Al3N2As (P3m1), neutral arsenic-site vacancy (site 2 of 2), calculated in a cell of 48 atoms by LDA -> electronic DOS in a window of about ±0.4 eV centered on the Fermi energy 0.112 states/eV per atom
scandium sulfide Sc2S3 (C2/c), (010) surface plane, 21.7 Å thick film by N12 -> CBM depth below vacuum 4.27 eV
lithium tantalum oxide LiTaO3 (Cmcm), bromine-on-oxygen substitution (next to 2 Li and 1 Ta), 1 out of 18 by revTPSS (remark: doubtful: it includes the strain energy of another functional's geometry) -> substitution energy 3.75 eV
akimotoite (MgSiO3) (R-3), niobium-on-silicon substitution, 1 out of 8 by r²SCAN (remark: doubtful) -> maximum local spin moment 0.531 μ_B
Mg-Mn-Sn compound MgMnSn (P4/nmm), indium-on-tin substitution, 1 out of 8 by r2SCAN+rVV10 -> electronic DOS in a window of about ±0.4 eV centered on the Fermi energy 0.440 states/eV per atom, spin polarization around the Fermi energy -27.07 %, total spin moment per cell 30.78 μ_B, maximum local spin moment 4.051 μ_B
bismuth tantalum oxide BiTaO4 (Pnc2), neutral bismuth-on-tantalum antisite, calculated in a cell of 24 atoms by TASK -> calculated HOMO-LUMO energy gap ΔE_HL 1.848 eV
InPb2I5 (Fmmm), neutral I vacancy (14-fold site), 32-atom cell, from the pure elements by LDA -> energy of formation 2.46 eV
Co-Ni-Cu compound Co3NiCu2 (Pm) by EAM (force field) -> volume per atom 11.3 Å3/atom